{"compound": "m-zirconia", "system": "defect pair of Zr-site Hf and interstitial O, q = +2", "method": "r²SCAN", "O Bader charge (one atom, 1.2 Å from the defect center) [e]": -0.72, "O Bader charge (one atom, 1.5 Å from the defect center) [e]": -0.16, "O Bader charge (one atom, 1.7 Å from the defect center) [e]": -1.27, "O Bader charge (one atom, 2.2 Å from the defect center) [e]": -1.35, "O Bader charge averaged over 2 atoms located 2.5 Å from the center of the defect [e]": -1.33, "Zr Bader charge (one atom, 2.6 Å from the defect center) [e]": 2.68}